Calculated properties

formula & system & functional & result \\
\hline
second transition state in the aqueous cleavage of the Si-Si bond of Si(OH)3-SiH3 (a cluster model of silicon) by F⁻ & 6 further explicit waters, etchant at 1 mol/L, associative path; at this point: Si-Si breaks & B3LYP-D4/C-PCM & Si-Si distance (bond to the leaving group) 3.200 Å; magnitude of the imaginary frequency 132 cm-1 \\
the second transition state in the aqueous cleavage of the Si-Si bond of Si(SiH3)(SnH3)(OH)-SiH3 (a cluster model of SiGeSn) by F⁻ & 3 further explicit waters, etchant at 1 mol/L, associative path; at this point: Si-Si breaks & B3LYP-D4/C-PCM & Si-Si distance (bond to the leaving group) 3.556 Å; magnitude of the imaginary frequency 55 cm-1 \\
the second transition state in the aqueous cleavage of the Si-Si bond of Si(OH)3-SiH3 (a cluster model of silicon) by HF with acetic acid & 3 further explicit waters, etchant at 1 mol/L, its parts already together, associative path; at this point: Si-Si breaks and H transfer & B3LYP-D4/C-PCM & Si-Si distance (bond to the leaving group) 3.344 Å; magnitude of the imaginary frequency 90 cm-1 \\
first transition state in the aqueous cleavage of the Si-Si bond of SiH2-SiH2 in the ring SiH2(SiH2)4 (a cluster model of amorphous silicon) by F⁻ & 3 further explicit waters, etchant at 1 mol/L, associative path; at this point: Si-F forms & B3LYP-D4/C-PCM & Si-Si distance (bond to the leaving group) 2.349 Å; magnitude of the imaginary frequency 97 cm-1; Si-F distance (forming bond) 2.155 Å; angle between the forming bond and the bond to the leaving group 88 degrees \\
first transition state in the aqueous cleavage of the Si-Si bond of SiH-Si at a corner of a ten-atom cage cut from silicon and capped with H, as on a (111) face (a cluster model of silicon) by HF & 3 further explicit waters, etchant at 1 mol/L, associative path; at this point: Si-F forms and 2 H transfers & B3LYP-D4/C-PCM & Si-Si distance (bond to the leaving group) 2.345 Å; magnitude of the imaginary frequency 240 cm-1; Si-F distance (forming bond) 1.967 Å; angle between the forming bond and the bond to the leaving group 88 degrees \\
intermediate in the aqueous cleavage of the Si-Si bond of SiF-Si at a corner of a ten-atom cage cut from silicon and capped with H, as on a (111) face (a cluster model of silicon) by water & 3 further explicit waters, in pure water, associative path; at this point: adduct & B3LYP-D4/C-PCM & Si-Si distance (bond to the leaving group) 2.361 Å; Si-O distance (new bond) 1.788 Å; angle between the new bond and the bond to the leaving group 119 degrees \\
intermediate in the aqueous oxidation of the Si-Si bond of SiH(OSiH3)2-SiH3 (a cluster model of silicon's native oxide) by HO2⁻ & 3 further explicit waters, etchant at 1 mol/L, multistep oxidation; at this point: adduct & B3LYP-D4/C-PCM & Si-Si distance (bond to the leaving group) 2.365 Å \\
fourth transition state in the aqueous cleavage of the Si-Si bond of SiH2(SiH3)-SiH3 (a cluster model of silicon) by F⁻ & 1 further explicit water, etchant at 1 mol/L, associative path; at this point: H transfer & B3LYP-D4/C-PCM & Si-Si distance (bond to the leaving group) 4.357 Å; magnitude of the imaginary frequency 821 cm-1 \\
intermediate in the aqueous oxidation of the Si-Si bond of Si(SiH3)(OH)2-SiH3 (a cluster model of silicon) by H2O2 with NH3 & 3 further explicit waters, etchant at 1 mol/L, its parts already together, multistep oxidation; at this point: adduct & B3LYP-D4/C-PCM & Si-Si distance (bond to the leaving group) 2.382 Å \\
the third transition state in the aqueous cleavage of the Si-Si bond of Si(OH)3-SiH3 (a cluster model of silicon) by OH⁻ & no further explicit waters, etchant at 1 mol/L, associative path; at this point: H transfer & B3LYP-D4/C-PCM & Si-Si distance (bond to the leaving group) 4.084 Å; magnitude of the imaginary frequency 1138 cm-1 \\
second transition state in the aqueous oxidation of the Si-Si bond of Si(SiH3)(OH)F-SiH3 (a cluster model of silicon) by H2O2 & 3 further explicit waters, etchant at 1 mol/L, multistep oxidation; at this point: Si-O forms, Si-Si breaks, O-O breaks and H transfer & B3LYP-D4/C-PCM & Si-Si distance (bond to the leaving group) 2.447 Å; magnitude of the imaginary frequency 496 cm-1 \\
intermediate in the aqueous oxidation of the Si-Si bond of SiH(GeH3)2-SiH3 (a cluster model of SiGe) by HO2⁻ & 3 further explicit waters, etchant at 1 mol/L, multistep oxidation; at this point: with the bond whole & B3LYP-D4/C-PCM & Si-Si distance (bond to the leaving group) 2.371 Å \\
second intermediate in the aqueous cleavage of the Si-Si bond of SiH3-SiH3 (a cluster model of silicon) by water (helped by NH3) & 3 further explicit waters, etchant at 1 mol/L, associative path; at this point: with the bond broken and a new group on the center & B3LYP-D4/C-PCM & Si-Si distance (bond to the leaving group) 4.257 Å; Si-O distance (new bond) 1.660 Å; angle between the new bond and the bond to the leaving group 41 degrees \\
second transition state in the aqueous cleavage of the Si-Si bond of Si(GeH3)(SiH3)(OH)-SiH3 (a cluster model of SiGe) by F⁻ & 3 further explicit waters, etchant at 1 mol/L, associative path; at this point: Si-Si breaks & B3LYP-D4/C-PCM & Si-Si distance (bond to the leaving group) 3.518 Å; magnitude of the imaginary frequency 96 cm-1 \\
the intermediate in the aqueous oxidation of the Si-Si bond of Si(SiH3)(OH)F-SiH3 (a cluster model of silicon) by HO2⁻ & 3 further explicit waters, etchant at 1 mol/L, multistep oxidation; at this point: adduct & B3LYP-D4/C-PCM & Si-Si distance (bond to the leaving group) 2.368 Å \\
first transition state in the aqueous cleavage of the Si-Si bond of SiH-Si under the dimer of a nine-atom cage cut from Si(100) and capped with H (a cluster model of silicon) by water & 3 further explicit waters, in pure water, direct path with no adduct; at this point: Si-O forms, Si-Si breaks and 2 H transfers & B3LYP-D4/C-PCM & Si-Si distance (bond to the leaving group) 3.257 Å; magnitude of the imaginary frequency 38 cm-1; Si-O distance (forming bond) 1.738 Å; angle between the forming bond and the bond to the leaving group 172 degrees \\